Calculated properties

Calculations on Bi3SnIF in P-3m1 with r2SCAN, intrinsic part, bands filled at 300 K yield a spin Hall conductivity in r2SCAN of 132 ħ/e S/cm and a spin Hall conductivity in r2SCAN with the spin along its own flow of 175 ħ/e S/cm.
With r2SCAN, intrinsic part, bands filled at 300 K, we obtain for ReThCN2 in P4/mmm a spin Hall conductivity in r2SCAN of -185 ħ/e S/cm and a spin Hall conductivity in r2SCAN with the spin along its own flow of 130 ħ/e S/cm.
With r2SCAN, intrinsic part, bands filled at 300 K, we obtain for Pb2Y in Cmcm a spin Hall conductivity in r2SCAN of 51 ħ/e S/cm and a spin Hall conductivity in r2SCAN with the spin along its own flow of 450 ħ/e S/cm.
Calculations on IrMgSb in P63/mmc with r2SCAN, intrinsic part, bands filled at 300 K yield a spin Hall conductivity in r2SCAN of 362 ħ/e S/cm and a spin Hall conductivity in r2SCAN with the spin along its own flow of 153 ħ/e S/cm.
Calculations on Cu2Pt2H in Fd-3m with r2SCAN, intrinsic part, bands filled at 300 K yield a spin Hall conductivity in r2SCAN of 722 ħ/e S/cm and a spin Hall conductivity in r2SCAN with the spin along its own flow of 0 ħ/e S/cm.